r²SCAN gives an O atom (neighbours Zn at 1.88 Å (which has 3 O), In at 2.04 Å (3 O), In at 2.15 Å (6 O); 2.84 Å from the defect) at an O vacancy holding one H (charge 0; as H on metal; the missing O was bonded to 1 In, 1 Ga and 1 Zn; nearest metals Ga at 2.0 Å, In at 2.1 Å, Zn at 2.5 Å, Zn at 3.3 Å and Zn at 3.7 Å) in a-InGaZnO (In:Ga:Zn = 5:1:6) (remark: a learned potential made the glass; it may ionize in a larger cell; this form is never the stable one in HSE06) a s contribution to the local spin moment in the PAW sphere of 0.003 electrons and an atomic p spin population (PAW sphere) of 0.054 electrons.